First-principles data

Q: What does a dielectric-dependent hybrid with spin–orbit coupling give for the β-(Al0.125Ga0.875)2O3–β-(Al0.75Ga0.25)2O3 heterointerface (substrate: β-(Al0.125Ga0.875)2O3(010))?
A: The conduction-band offset (β-(Al0.75Ga0.25)2O3 minus β-(Al0.125Ga0.875)2O3) is 1.218 eV, the theoretical band gap of β-(Al0.125Ga0.875)2O3 is 5.310 eV and the theoretical band gap of β-(Al0.75Ga0.25)2O3 is 6.705 eV.

Q: What does r2SCAN+rVV10 give for P4/nmm LaOF(100) on monolayer MoSe2 (remark: this method missed its lab check)?
A: The out-of-plane high-frequency dielectric constant of the film is 3.55.